Calculations on the (001) surface of ScBiO3 [P21/c] (11.3 Å film) with r2SCAN yield an ionization potential of 5.7 eV. Calculations on the (1 0 0) surface of InMg$_2$NaSe$_4$ [I$\bar{4}$2m] (12.5 Å thick film) with HSE06 yield an ionization potential of 6.1 eV. Calculations on the (0 0 1) surface of Cl$_2$IK [C2/c] (13.0 Å thick film) with SG4 yield an ionization potential of 6.2 eV. Calculations on the (1 0 0) surface of K$_2$Sn$_3$Te$_5$ [C2/m] (6.8 Å thick film) with BEEF-vdW yield an ionization potential of 3.9 eV. With LDA, we obtain for the (010) surface of InSbTe4 [C2/m] (4.3 Å film) an ionization potential of 4.2 eV. With HSE06+D3(BJ), we obtain for a sheet of Ta2W2O11 [R-3m] (2 layers) an ionization potential of 10.1 eV. Calculations on the (1 1 0) surface of Cs$_2$H$_6$Si [Fm$\bar{3}$m] (11.8 Å thick film) with PBEsol yield an ionization potential of 4.4 eV. With LDA, we obtain for the (010) surface of InGaS2 [C2/c] (11.9 Å film) an ionization potential of 5.8 eV. With HSE06, we obtain for the (0 0 1) surface of layered perovskite F$_4$K$_2$Ni (6.5 Å thick film) (remark: not the ground state) an ionization potential of 5.9 eV. With SCAN+rVV10, we obtain for the (100) surface of Ba2MgAs2 [Cmc21] (4.5 Å film) an ionization potential of 2.6 eV. With PBEsol+D3, we obtain for the (1 0 0) surface of Cl$_2$Cs$_2$I$_2$Sn [I4/mmm] (5.5 Å thick film) an ionization potential of 5.1 eV. Calculations on selenium on the bromine site in a sheet of BrClO$_2$Sc$_2$ (substituted fraction x = 1/4) with r²SCAN+D3(BJ) (remark: doubtful) yield an ionization potential of 7.1 eV. Calculations on the (1 1 0) surface of ordered BaSe$_{0.5}$Te$_{0.5}$ [P4/mmm] (16.9 Å thick film) with r2SCAN yield an ionization potential of 4.5 eV. With SCAN+rVV10, we obtain for the (11$\bar{2}$0) surface of NiO$_6$SrTe [P312] (10.0 Å thick film) (remark: doubtful: the cells may be in different spin or electronic states, so their differences needn't come from the stated change) an ionization potential of 6.4 eV. Calculations on the (100) surface of Cd2Hg3Te5 [Imm2] (9.2 Å film) with r2SCAN yield an ionization potential of 5.3 eV. Calculations on a sheet of triclinic Re2S3Se [P-1, triclinic] (1 layer) with r²SCAN+D3(BJ) yield an ionization potential of 5.9 eV.